First-principles data

Compound	Case	Theory	Remark	Result
Si2Cl6 on bare tetragonal rutile TiO2(110)	undissociated, 0.87 molecules/nm²	r²SCAN+rVV10	at best metastable, as a reacted form is lower in r2SCAN+rVV10	E_def(surface) 0.04 eV; adsorbate deformation energy 0.03 eV; E_int between the deformed adsorbate and surface -0.87 eV; dispersion component of the adsorption energy from the nonlocal correlation functional -0.49 eV
N2H4 on clean Mo(110)	undissociated, 0.89 molecules/nm²	r²SCAN+rVV10	-	E_def(surface) 0.14 eV; adsorbate deformation energy 0.27 eV; E_int between the deformed adsorbate and surface -2.30 eV; dispersion component of the adsorption energy from the nonlocal correlation functional -0.30 eV; change in zero-point vibrational energy on adsorption 0.07 eV; top harmonic vibrational wavenumber of the adsorbate 3465 cm-1
BuPO3H2 adsorbed on α-cristobalite SiO2(101) with 2.4 OSiMe3 and 2.4 OH per nm²	undissociated, 0.61 molecules/nm²	r²SCAN+rVV10	distant slab atoms move, so it may depend on the cell's size; one of several forms of this termination	E_def(surface) 0.43 eV; adsorbate deformation energy 0.18 eV; E_int between the deformed adsorbate and surface -1.89 eV; dispersion component of the adsorption energy from the nonlocal correlation functional -0.54 eV
Ge(NMe2)4 adsorbed on hydroxylated α-Al2O3(0001), with 15.3 bridging OH per nm²	undissociated, 0.73 molecules/nm²	r²SCAN+rVV10	-	E_def(surface) 0.04 eV; adsorbate deformation energy 0.19 eV; E_int between the deformed adsorbate and surface -1.21 eV; dispersion component of the adsorption energy from the nonlocal correlation functional -0.65 eV
NMe3 adsorbed on β-Si3N4(0001) with 6.0 NH2 and 6.0 NH per nm²	coverage 0.67 per nm², intact	r²SCAN+rVV10	-	E_def(surface) 0.02 eV; adsorbate deformation energy 0.00 eV; E_int between the deformed adsorbate and surface -0.41 eV; dispersion component of the adsorption energy from the nonlocal correlation functional -0.20 eV
HNEt2 adsorbed on fluorinated monoclinic HfO2(-111), with 18.3 F per nm²	coverage 0.76 per nm², intact	r²SCAN+rVV10	the surface is metastable, as it has a lower form; a bond of the surface opens	E_def(surface) 0.80 eV; adsorbate deformation energy 0.27 eV; E_int between the deformed adsorbate and surface -2.45 eV; dispersion component of the adsorption energy from the nonlocal correlation functional -0.47 eV
EtOH adsorbed on Si(100)-(2×1), with one H on each dimer atom	undissociated, 0.85 molecules/nm²	r²SCAN+rVV10	-	E_def(surface) 0.01 eV; adsorbate deformation energy 0.01 eV; E_int between the deformed adsorbate and surface -0.35 eV; dispersion component of the adsorption energy from the nonlocal correlation functional -0.19 eV
TiBr4 on an initially clean (100) surface of TiN	undissociated, 0.86 molecules/nm²	r²SCAN+rVV10	-	E_def(surface) 0.96 eV; adsorbate deformation energy 2.95 eV; E_int between the deformed adsorbate and surface -8.25 eV; dispersion component of the adsorption energy from the nonlocal correlation functional -0.78 eV; change in zero-point vibrational energy on adsorption 0.02 eV; top harmonic vibrational wavenumber of the adsorbate 568 cm-1
Ru(EtCp)2 adsorbed on 4H-SiC(0001), with one OH on each top Si atom	undissociated, 1.02 molecules/nm²	r²SCAN+rVV10	an idealized termination	E_def(surface) 0.02 eV; adsorbate deformation energy 0.02 eV; E_int between the deformed adsorbate and surface -0.76 eV; dispersion component of the adsorption energy from the nonlocal correlation functional -0.62 eV
SOCl2 on θ = 0.25 ML O (hcp hollows, 2×2) on Ru(0001)	undissociated, 0.99 molecules/nm²	r²SCAN+rVV10	at best metastable, as a reacted form is lower in r2SCAN+rVV10	E_def(surface) 0.03 eV; adsorbate deformation energy 0.10 eV; E_int between the deformed adsorbate and surface -1.07 eV; dispersion component of the adsorption energy from the nonlocal correlation functional -0.41 eV; change in zero-point vibrational energy on adsorption 0.01 eV; top harmonic vibrational wavenumber of the adsorbate 1047 cm-1
adsorbed ZrCl4 on clean CoSi2(111) with a Si–Co–Si triple layer as the outermost layer	undissociated, 0.91 molecules/nm²	r²SCAN+rVV10	at best metastable, as a reacted form is lower in r2SCAN+rVV10	E_def(surface) 0.23 eV; adsorbate deformation energy 2.00 eV; E_int between the deformed adsorbate and surface -3.49 eV; dispersion component of the adsorption energy from the nonlocal correlation functional -0.59 eV; change in zero-point vibrational energy on adsorption 0.01 eV; top harmonic vibrational wavenumber of the adsorbate 393 cm-1
SiMe2(NMe2)2 adsorbed on bare Cu(111)	coverage 1.14 per nm², intact	r²SCAN+rVV10	-	E_def(surface) 0.20 eV; adsorbate deformation energy 0.56 eV; E_int between the deformed adsorbate and surface -1.88 eV; dispersion component of the adsorption energy from the nonlocal correlation functional -0.85 eV
Hf(NMe2)4 adsorbed on hydroxylated β-Ga2O3(010), with 5.8 terminal OH and 5.8 bridging OH per nm²	coverage 0.73 per nm², intact	r²SCAN+rVV10	at best metastable, as a reacted form is lower in r2SCAN+rVV10	E_def(surface) 1.31 eV; adsorbate deformation energy 1.60 eV; E_int between the deformed adsorbate and surface -4.70 eV; dispersion component of the adsorption energy from the nonlocal correlation functional -0.97 eV
atomic Cl on hydroxylated monoclinic ZrO2(-111) bearing 4.5 bridging OH per square nanometre	adsorbate loading of 0.75 per nm²	r²SCAN+rVV10	-	E_def(surface) 1.91 eV; E_int between the deformed adsorbate and surface -3.50 eV; dispersion component of the adsorption energy from the nonlocal correlation functional -0.16 eV; change in zero-point vibrational energy on adsorption 0.03 eV; top harmonic vibrational wavenumber of the adsorbate 261 cm-1
TaCl5 adsorbate on dimerized Si0.5Ge0.5(100), 2×1 reconstruction, every dimer atom carrying exactly one H	undissociated, 0.82 molecules/nm²	r²SCAN+rVV10	one random arrangement of the alloy	E_def(surface) 0.10 eV; adsorbate deformation energy 0.21 eV; E_int between the deformed adsorbate and surface -1.12 eV; dispersion component of the adsorption energy from the nonlocal correlation functional -0.44 eV; change in zero-point vibrational energy on adsorption 0.01 eV; top harmonic vibrational wavenumber of the adsorbate 400 cm-1
SiF4 adsorption complex on an isolated two-dimensional WSe2 single layer	undissociated, 0.66 molecules/nm²	r²SCAN+rVV10	-	E_def(surface) 0.00 eV; adsorbate deformation energy 0.00 eV; E_int between the deformed adsorbate and surface -0.25 eV; dispersion component of the adsorption energy from the nonlocal correlation functional -0.17 eV; change in zero-point vibrational energy on adsorption 0.01 eV; top harmonic vibrational wavenumber of the adsorbate 1017 cm-1